First-principles data

Crystal & Space group & System & Theory & Remark & Computed band gap [eV] \\
\hline
BaFe2Se4 & I4/m & - & DFT-HSE06 & not the ground state; doubtful & 0.0 \\
Sc$_2$Se & - & (100)-cut slab, about 7 Å thick, with indium in place of the outermost scandium & DFT-HSE06 & - & 0.0 \\
AlHg$_2$CuTe$_3$Se & Pc, monoclinic & - & DFT-HSE06 & - & 0.9 \\
Ni$_2$PtCo$_3$ & C2/m, monoclinic & (110)-oriented surface, 9.7 Å thick film & DFT (LDA) & - & 0.0 \\
Pt$_4$Co$_3$Mo$_2$ & C2/m, monoclinic & - & PBEsol+DMFT & - & 0.0 \\
Cr$_6$Ta$_7$ & - & (10$\bar{1}$1)-cut slab, about 8 Å thick, with tungsten in place of the outermost chromium & vdW-DF-cx & - & 0.0 \\
RhAgCs$_2$F$_6$ & Fm$\bar{3}$m, cubic & - & HSE12 & - & 4.4 \\
PtAu3 & R-3m & - & r2SCAN+SOC & - & 0.0 \\
Ga$_2$Ag$_3$ & R$\bar{3}$, rhombohedral & (10$\bar{1}$1)-oriented surface, 12.0 Å thick film & DFT-HSE06 & - & 0.0 \\
SnGaAu$_4$Sb$_2$ & I4/mmm, tetragonal & (100)-oriented surface, 14.0 Å thick film & DFT-HSE06 & - & 0.0 \\
Ag$_5$Se$_2$S & Imm2, orthorhombic & (100)-oriented surface, 10.9 Å thick film & DFT-r2SCAN & - & 0.0 \\
ordered Sr$_{0.5}$Ca$_{2.5}$Mg$_2$ & P4/mmm, tetragonal & (110)-oriented surface, 11.1 Å thick film & DFT-r2SCAN & - & 0.0 \\
TiHf$_2$S$_2$Se$_4$ & C2/m, monoclinic & - & r2SCAN-L & - & 0.3 \\
AgLi$_2$PSe$_4$ & I$\bar{4}$2m, tetragonal & - & DFT-HSE06 & - & 2.4 \\
ZrS$_2$I$_2$ & C2/m, monoclinic & isolated sheet, 2-layer slab & DFT (LDA) & - & 1.3 \\
CuPdSc & Cmcm, orthorhombic & - & DFT-PBEsol & - & 0.0 \\
Al$_2$Ga$_3$N$_2$P$_3$ & Cm, monoclinic & (010)-oriented surface, 7.1 Å thick film & DFT-HSE06 & - & 2.5 \\
ZnAg$_2$La$_6$ & P$\bar{3}$m1, trigonal & (11$\bar{2}$0)-oriented surface, 10.9 Å thick film & DFT-r2SCAN & - & 0.0 \\
Mg3TiRh4 & R-3m & (10-10) surface, 5.0 Å film & DFT-HSE06 & - & 0.0 \\
Cs2HfCl5I & I4mm & - & evGW0@r2SCAN & - & 6.2 \\
SnGeS2Se2 & P21/m & sheet, 3 layers & DFT-HSE06 & - & 1.1 \\
Ag$_2$PtMg$_6$ & P$\bar{3}$m1, trigonal & (10$\bar{1}$0)-oriented surface, 4.1 Å thick film & r2SCAN+SOC & - & 0.0 \\
LiSnAs & R-3m & (10-11) surface, 10.8 Å film & DFT-HSE06 & - & 0.9 \\
AlAuHf & P$\bar{6}$m2, hexagonal & (11$\bar{2}$0)-oriented surface, 11.0 Å thick film & MS1 & - & 0.0 \\